When NbTe4 (P4/mcc) is calculated with PW91, the enthalpy of formation is -0.33 eV atom⁻¹.
We ran GFN1-xTB (tight binding) on SnSi7C8 (P3m1) (-1.5% uniaxial strain along [11-20]) and found that its ΔE vs. the undeformed cell is 2.893 meV/atom and its σ (uniaxial, tension positive) is -5.386 GPa.
When SrSnO3 (R-3) (-1% uniaxial strain along [0001]) is calculated with DFT-PBEsol, the ΔE vs. the undeformed cell is 0.605 meV/atom and the σ (uniaxial, tension positive) is -1.184 GPa.
When TiO2(B) (C2/m) (-0.75% biaxial strain in the (100) plane) is calculated with MACE-MPA-0 (machine-learned potential), the ΔE vs. the undeformed cell is 1.083 meV/atom and the average in-plane normal stress (+ tensile, − compressive) is -1.902 GPa.
We ran DFT-PBE on alpha-NaAlO2 (R-3m) (on the lattice of CuAlO2) and found that its mean distance to the closest neighbouring atom is 1.909 Å and its average distance from the Na site to its 2 nearest neighbors is 1.939 Å.
We ran DFT (r2SCAN) on ScInN2 (P4/mmm) (+1% uniaxial strain along [110], other dimensions held) and found that its mean distance to the closest neighbouring atom is 2.290 Å, its minimum distance from Sc to its nearest neighbors is 2.290 Å and its longest center-to-vertex distance in the Sc coordination polyhedron is 2.313 Å.
We ran DFT-PBEsol on AuCu3Ge4 (P2/m) (-1.5% uniaxial strain along [100]) and found that its unit cell dimension a is 4.961 Å, its lattice parameter b is 3.921 Å, its cell parameter along the c axis is 6.594 Å, its ρ is 8.780 g/cm3, its mean distance to the closest neighbouring atom is 2.474 Å and its minimum distance from Ge to its nearest neighbors is 2.445 Å.
When BaSrTi2O6 (I4mm) is calculated with DFT-PBEsol (remark: without LO-TO splitting), the maximum zone-center phonon frequency (no LO-TO splitting) is 792 1/cm.
When KMgSb (P4/nmm) (-3% biaxial strain in the (001) plane, other dimensions held) is calculated with DFT-PBE, the ΔE vs. the undeformed cell is 11.97 meV/atom and the average in-plane normal stress (+ tensile, − compressive) is -2.088 GPa.
We ran DFT-PBEsol on Mn5CdSe (P4/mmm) (-0.8% biaxial strain in the (001) plane) and found that its magnetic moment per atom is 0.00 μB/atom.
We ran MS2 on TaW2MoP4 (Amm2) and found that its average volume per atom is 14.6 Å³ per atom.
We ran DFT-PBEsol on GaVS4 (Cmcm) (-1.6% biaxial strain in the (001) plane) and found that its longest center-to-vertex distance in the V coordination polyhedron is 2.205 Å and its (001) out-of-plane strain is 0.817 %.
When TiAl (P4/nmm) (-1% uniaxial strain along [100]) is calculated with DFT (LDA), the DOS near EF (about ±0.2 eV) is 0.951 states/eV per atom and the ⟨vF⟩ is 2.501 10⁵ m/s.
When RuNiGa2 (P4/mmm) is calculated with DFT-PBEsol, the electronic DOS g(EF) is 0.341 states/eV per atom and the ⟨vF⟩ is 5.533 10⁵ m/s.
We ran SevenNet-0 (machine-learned potential) on WMoIrAg (Pmm2) (remark: doubtful: it relaxed to a cell whose proportions differ from the given one's by over 8%) and found that its Voigt–Reuss–Hill shear modulus is 57.38 GPa, its Hill-averaged Young's modulus is 161.4 GPa, its Poisson's ratio (Voigt–Reuss–Hill average) is 0.406, its longitudinal sound speed in the polycrystalline material is 4.864 km s⁻¹, its S-wave velocity of the polycrystalline material is 1.934 km s⁻¹ and its ΘD (elastic) is 260.6 K.
We ran PBEsol+D3(BJ)-ATM on GeSiC2 (P-6m2) (-1% uniaxial strain along [0001]) (remark: without LO-TO splitting) and found that its maximum zone-center phonon frequency (no LO-TO splitting) is 938 1/cm.
We ran DFT (LDA) on FeSi (Pm-3m) (remark: doubtful: it includes the strain energy of another functional's geometry) and found that its enthalpy of formation is -0.52 eV atom⁻¹. When FeSi (P213) is measured, the formation enthalpy is -80.6 kJ/mol (298 K).
When In2GaP3 (P3m1) (+2.4% shear strain between [1-100] and [11-20]) is calculated with DFT-PBEsol, the mean distance to the closest neighbouring atom is 2.441 Å, the minimum distance from Ga to its nearest neighbors is 2.350 Å and the longest center-to-vertex distance in the Ga coordination polyhedron is 2.459 Å.
When TiSi3O8 (P3m1) (+1.5% biaxial strain in the (10-10) plane) is calculated with DFT-PBEsol, the average volume per atom is 19.0 Å³ per atom.
We ran PET-OMat-S (machine-learned potential) on AuCu2I3 (P3m1) (-1.2% uniaxial strain along [11-20]) and found that its ΔE vs. the undeformed cell is 0.353 meV/atom and its σ (uniaxial, tension positive) is -0.325 GPa.
When KLaHfSnO6 (P4mm) (+3.6% biaxial strain in the (001) plane) is calculated with DFT-PBEsol, the average volume per atom is 14.2 Å³ per atom.
When Ba2ZrTiO6 (P4/mmm) (-2.25% biaxial strain in the (001) plane) is calculated with optB88-vdW, the me* is 0.63 m_0.
We ran DFT-PBEsol on GaYO3 (P3m1) and found that its incompressibility is 98 GPa.
We ran MACE-MPA-0 (machine-learned potential) on Cu2GaAlSe4 (I-4) (-1.5% uniaxial strain along [001]) and found that its ΔE vs. the undeformed cell is 0.663 meV/atom and its σ (uniaxial, tension positive) is -0.613 GPa.